{"formula": "BaCu2Si", "sg": "Pmmn", "case": "(100) facet, 8.3 Å slab", "xc": "r2SCAN+SOC", "remark": "doubtful: it includes the strain energy of another functional's geometry", "surface energy [J/m²]": 0.9}
{"formula": "SrHfPd2", "sg": "P4/mmm", "case": "(110) facet, 4.8 Å slab", "xc": "DFT-PBEsol", "surface energy [J/m²]": 1.0}
{"formula": "TaAu2Cu", "sg": "P4mm", "case": "(110) facet, 8.1 Å slab", "xc": "EAM (force field)", "surface energy [J/m²]": 1.4}
{"formula": "Ca2MoN3", "sg": "P-1", "case": "(001) facet, 11.8 Å slab", "xc": "DFT-HSE06", "surface energy [J/m²]": 0.9}
{"formula": "HfMoGe", "sg": "Pnma", "case": "(100) surface, 3.5 Å film", "xc": "SevenNet-0 (machine-learned potential)", "surface energy [J/m²]": 2.5}
{"formula": "TaPd", "sg": "P4/nmm", "case": "(110) surface, 9.3 Å film", "xc": "DFT-PBEsol", "surface energy [J/m²]": 2.3}
{"formula": "YMnFeSi2", "sg": "I-4m2", "case": "(100) facet, 5.8 Å slab", "xc": "PET-OMat-S (machine-learned potential)", "surface energy [J/m²]": 1.9}
{"formula": "Mg2Cd3Se2Te3", "sg": "Cm", "case": "(010) facet, 6.7 Å slab", "xc": "BEEF-vdW", "remark": "doubtful: it includes the strain energy of another functional's geometry", "surface energy [J/m²]": 0.4}
{"formula": "CoCu2Al4", "sg": "C2/m", "case": "(110) facet, 7.9 Å slab", "xc": "DFT (LDA)", "remark": "doubtful: it includes the strain energy of another functional's geometry", "surface energy [J/m²]": 1.4}
{"formula": "FePt2", "sg": "P-62m", "case": "(10-10) facet, 12.7 Å slab", "xc": "DFT-PBEsol", "surface energy [J/m²]": 2.1}
{"formula": "Hf3RhCo2", "sg": "Cmmm", "case": "(100) facet, 4.5 Å slab", "xc": "DFT-r2SCAN", "surface energy [J/m²]": 1.7}
{"formula": "Sr2GeNAs", "sg": "P21/m", "case": "(010) facet, 5.9 Å slab", "xc": "DFT-HSE06", "surface energy [J/m²]": 0.5}
{"formula": "Zr3Ta2AlC2", "sg": "P3m1", "case": "(11-20) facet, 4.7 Å slab", "xc": "DFT (LDA)", "remark": "doubtful: it includes the strain energy of another functional's geometry", "surface energy [J/m²]": 2.6}
{"formula": "NbPd8", "sg": "I4/mmm", "case": "(100) facet, 16.5 Å slab", "xc": "rev-vdW-DF2", "remark": "doubtful: it includes the strain energy of another functional's geometry", "surface energy [J/m²]": 2.1}
{"formula": "Sc3RhCo2Ge3", "sg": "Amm2", "case": "(010) facet, 22.1 Å slab", "xc": "DFT-r2SCAN", "surface energy [J/m²]": 2.1}
{"formula": "Mn3B2", "sg": "P4/mbm", "case": "(101) surface, 6.4 Å film", "xc": "HISS", "remark": "doubtful: it includes the strain energy of another functional's geometry", "surface energy [J/m²]": 2.2}
{"formula": "In4PAs2Sb", "sg": "I-42m", "case": "(100) surface, 12.3 Å film", "xc": "DFT-HSE06", "remark": "doubtful: it includes the strain energy of another functional's geometry", "surface energy [J/m²]": 0.9}
{"formula": "double perovskite In2MnNiO6", "case": "(010) facet, 8.0 Å slab", "xc": "DFT-HSE06", "surface energy [J/m²]": 1.4}
{"formula": "Ti5Si", "sg": "R32", "case": "(10-10) facet, 8.6 Å slab", "xc": "DFT-r2SCAN", "surface energy [J/m²]": 2.2}
{"formula": "Pd5Sn", "sg": "Cmmm", "case": "(010) facet, 11.4 Å slab", "xc": "DFT (LDA)", "remark": "doubtful: it includes the strain energy of another functional's geometry", "surface energy [J/m²]": 2.0}
{"formula": "RbTlO", "sg": "C2/m", "case": "(110) facet, 10.6 Å slab", "xc": "DFT-PBEsol", "surface energy [J/m²]": 0.3}
{"formula": "SrMnZrN3", "sg": "P21/m", "case": "(110) facet, 9.0 Å slab", "xc": "DFT-r2SCAN", "remark": "doubtful", "surface energy [J/m²]": 1.1}
{"formula": "TiPdIn", "sg": "P-62m", "case": "(10-10) facet, 4.4 Å slab", "xc": "SevenNet-l3i5 (machine-learned potential)", "surface energy [J/m²]": 1.1}
{"formula": "KClF2", "sg": "R-3m", "case": "(11-20) facet, 10.8 Å slab", "xc": "SCAN+rVV10", "remark": "doubtful: it includes the strain energy of another functional's geometry", "surface energy [J/m²]": 0.2}